{"compound": "2H-AlN", "system": "O at the N position, charge +1, atom: N with 4 Al at 1.87 to 1.91 Å, 3.1 Å from the defect", "method": "HSE06 ΔSCF on r2SCAN geometries", "remark": "such values missed their lab check", "change in nitrogen 1s binding energy from its perfect-crystal value [eV]": 0.61}
{"compound": "monoclinic ZrO2(001) with a bridging hydroxyl coverage of 7.5 OH/nm²", "system": "reaction O-HfCl3* + H2O → O-HfCl2(OH)* + HCl (co-reactant's ligand exchange; following O-H* + HfCl4 → O-HfCl3* + HCl; the grafted Hf is bonded to two O and one OH of the surface), 1.07 nm² supercell", "method": "RPBE//r2SCAN+rVV10", "remark": "r2SCAN+rVV10 missed its lab check on barriers; a higher saddle may lie on the way; a lower path may exist; other bonds change too; the barrier may be largely the molecule's release from another site", "Ea from the adsorbed state [eV]": 1.31, "ETS relative to separated reactants [eV]": 0.82, "activation energy of the reverse reaction starting from an intermediate [eV]": 1.21, "energetic span of the reaction path, desorption included (largest rise from any state to a later one) [eV]": 1.31}
{"compound": "gas-phase reaction Ta(CH3O)5 → Ta(CH3O)4 + CH3O", "method": "r2SCAN-D4//PBE0-D3(BJ)", "remark": "not checked against measurements", "enthalpy of reaction at 298 K [kJ/mol]": 409.7}
{"compound": "NiBr2", "space_group": "#166", "method": "rev-vdW-DF2", "remark": "not checked against measurements; open d shells are described poorly without a U", "Gibbs free energy of formation at 200 °C from solid Ni and Br2 gas at 1 bar (harmonic approximation) [eV atom⁻¹]": -0.323, "Gibbs free energy of formation at 300 °C from solid Ni and Br2 gas at 1 bar (harmonic approximation) [eV atom⁻¹]": -0.271, "Gibbs free energy of formation at 400 °C from solid Ni and Br2 gas at 1 bar (harmonic approximation) [eV atom⁻¹]": -0.220}
{"compound": "amorphous indium gallium zinc oxide with an atomic ratio of In:Ga:Zn = 5:1:3", "system": "O atom (neighbours In at 2.09 Å (which has 5 O), In at 2.11 Å (5 O), In at 2.15 Å (5 O); 1.93 Å from the defect) at an O vacancy (charge +2; the missing O was bonded to 4 In; nearest metals In at 2.1 Å, In at 2.4 Å, In at 2.5 Å, In at 2.6 Å and Zn at 3.7 Å), broadened by 1 eV, energy scale aligned to the experimental peak of ZnO", "method": "r2SCAN with a full core hole", "remark": "not checked against measurements; a learned potential made the glass", "O K-edge absorption cross section at the 1st of 3 peaks [Mb]": 0.94, "maximum cross-section σ_max of O K-edge absorption peak 2 of 3 [Mb]": 0.68, "O K-edge XANES peak cross-section (peak 3 of 3) [Mb]": 0.51}
{"compound": "amorphous indium gallium zinc oxide with an atomic ratio of In:Ga:Zn = 1:2:1", "system": "Ga atom (bonded to 4 O; 3.01 Å from the defect) at interstitial H (charge -1; as H on metal; nearest metals Ga at 1.5 Å, Ga at 2.7 Å, In at 2.8 Å, Ga at 3.0 Å and Ga at 3.0 Å)", "method": "HSE06 on r2SCAN geometries", "remark": "such values missed their lab check; a learned potential made the glass; usually not the lowest form at this charge; includes a lasting rearrangement of the glass", "⁷¹Ga QCC (C_Q) [MHz]": -11.4}
{"compound": "Al2MgO4 spinel", "space_group": "#227", "system": "Mo at the Mg position", "method": "DFT (r2SCAN)", "nearest-neighbor Mo-O distance (charge state 0) [Å]": 2.04, "off-centre displacement of the Mo atom at charge 0 [Å]": 0.22, "nearest-neighbor Mo-O distance (charge state -1) [Å]": 2.08, "off-centre displacement of the Mo atom at charge -1 [Å]": 0.22, "nearest-neighbor Mo-O distance (charge state -2) [Å]": 1.99, "off-centre displacement of the Mo atom at charge -2 [Å]": 0.48}
{"compound": "m-HfO2 (-101) slab in vacuum (P21/c, 8 cation layers)", "system": "1 × (O → 2 F) per face per cell, cell area 35 Å²", "method": "HSE06 on r2SCAN+rVV10 geometries", "remark": "this method missed its lab check; the k-mesh can miss a band edge", "ionisation potential from the bulk valence band maximum averaged over the two faces [eV]": 9.53}
{"compound": "bare Ru(0001) versus amorphous SiO2 with 4.1 OH per nm²", "system": "initial uptake of tricarbonyl(trimethylenemethane)ruthenium after the inhibitor pentanenitrile (100 Pa; a layer with a one-molecule gap in each cell wherever it stays), precursor at 10 Pa", "method": "transition-state theory on rev-vdW-DF2//r2SCAN+rVV10 (no better than guessing on published processes)", "remark": "this method missed its lab check on sticking probabilities; first steps on ideal surfaces, not a film's selectivity; one patch of a glass that a learned potential made; the reference surface relaxed to a lower form; the slab has a lower form; this approach missed its lab check on selectivity; uptake on Ru(0001) may be too high", "log10 of the uptake rate ratio of Ru(0001) to SiO2 at 150 °C": 8.7}
{"compound": "methylated a-SiO2 slab modeling SiOCH, bearing 2.8 Si-CH3 groups and 1.4 OH groups per nm²", "system": "reaction [C5H8O2]H* + RuO4 → [C5H8O2]ORuO2(OH)* at a full inhibitor layer of pivalic acid (bound by tBuCOOH + OH* → C5H9O2* + H2O; 0.7 per nm²), at a gas pressure of 10 Pa, in a 1.45 nm² simulation cell", "method": "transition-state theory on HSE06-D3(BJ)//r2SCAN+rVV10", "remark": "not checked against measurements; one patch of a glass that a learned potential made; the slab may have a lower form; with estimated vibrations", "activation energy of the reaction from the adsorbed state, from the local Arrhenius slope at 250 °C [eV]": 1.08, "log k (base 10, k in s⁻¹) for the surface reaction from the adsorbed state at 250 °C": 1.2, "common logarithm of the rate coefficient for the reverse process (per second) at 250 °C": -10.9, "decadic logarithm of the reaction probability per incident molecule at 250 °C": -8.7}
{"compound": "Ni(Me-amd) adsorbed on Al/Ni-terminated NiAl(110) precovered with 4.9 CN per nm²", "system": "1.64 nm² cell, Me-amd: N,N'-dimethylacetamidinate", "method": "rev-vdW-DF2", "Ni–C bond length in the adsorbate [Å]": 2.26, "C-C bond length of the adsorbed species [Å]": 1.50}
{"compound": "the gas-phase reaction Hf(OtBu)4 + NH3 → Hf(NH2)(OtBu)3 + tBuOH", "method": "transition-state theory on PBE0-D3(BJ)", "remark": "not checked against measurements; the saddle lies below the separated products; the barrier from the reactants' complex may be much higher", "log10 of the effective first-order rate constant in s⁻¹ for 100 Pa of coreactant at 200 °C": -3.8, "log10 of the effective first-order rate constant in s⁻¹ for 100 Pa of coreactant at 300 °C": -3.2, "log10 of the effective first-order rate constant in s⁻¹ for 100 Pa of coreactant at 400 °C": -2.8}